DFT results

## CuScSnSeS2 in Cmcm, (100) surface, ending in CuScSnSeS2 over CuScSnSeS2, from the bulk band edges
r2SCAN results
electron affinity: 4.16 eV

## hexagonal La2O3, Ge(La)-H(i) associate
HSE06 results
remark: the host may rearrange around Ge_La–H_i(0)
binding energy (positive if they attract) (between neutral defects): 3.27 eV

## NaS2 in No. 122, point defect Cl(S), site 16e at 0.03 0.25 0.3
r2SCAN with HSE06 band edges results
remark: further charges may be stable
transition level above valence band (0/-1): 1.69 eV
transition level below conduction band (0/-1): 1.41 eV

## Bi6ZnO16S2(20-1) in No. 5, Bi-terminated, with Bi and O beneath, from the bulk band edges
HSE06 results
electron affinity: 0.81 eV

## Pd13Ge2(023) in No. 2, Pd13Ge2-terminated, with Pd13Ge2 beneath
r2SCAN results
tensile surface stress averaged over directions: 2.2 N/m

## ordered Mg1.5Zn0.5In(001) in No. 123, Mg-terminated, with Zn beneath
r2SCAN results
work function: 3.36 eV

## Tutton's salt Cs2Fe(SO4)2·6H2O(10-2), terminated by half a plane of H, with half a plane of H and H beneath, from the bulk band edges
r2SCAN+U results
electron affinity: 0.86 eV

## ZnNdAsO(100) in No. 129, ZnNdAsO-terminated, with ZnNdAsO beneath, from the bulk band edges
HSE06 results
remark: 4f levels left out
electron affinity: 2.47 eV